O vacancy near the interface between amorphous Al2O3 and bixbyite In2O3(001), Al2O3 on top, 7.2 Å on the In2O3 (bixbyite) side of interface 2, site bonded to 4 indium atoms; DFT-HSE06 (remark: one site in one model; one charge is only metastable; this method missed its lab check; includes rebonding); vertical level above valence band of bixbyite In2O3 (charge +1 to 0) 3.19 eV; relaxation energy after the vertical transition (charge +1 to 0) 0.40 eV; vertical level above valence band of bixbyite In2O3 (charge 0 to +1) 2.13 eV; relaxation energy after the vertical transition (charge 0 to +1) 0.66 eV; mass-weighted displacement ΔQ between the charge states (+1/0) 7.3 amu^½ Å